We ran HSE06 on r2SCAN+rVV10 geometries on HfO2 + 3.12 at.% Mg + 3.12 at.% W (cation basis), orthorhombic Pbca, antipolar (stress-free, Hf30MgWO64 SQS supercell, one configuration) (remark: not checked against measurements) and found that its offset of the highest occupied level from that of the polar Pca2_1 phase, aligned at the anions is -0.14 eV and its CBM relative to the polar Pca21 phase's CBM, anion-aligned is -0.04 eV.

We ran HSE06 on r2SCAN+rVV10 geometries on tetragonal P42/nmc ZrO2 with Mg and W substituting 6.25% and 6.25% of the cations, respectively (stress-free, Zr28Mg2W2O64 SQS supercell, one configuration) (remark: not checked against measurements; the tetragonal cell is distorted, and is tetragonal only on average) and found that its offset of the highest occupied level from that of the polar Pca2_1 phase, aligned at the anions is -0.14 eV and its CBM relative to the polar Pca21 phase's CBM, anion-aligned is 0.20 eV.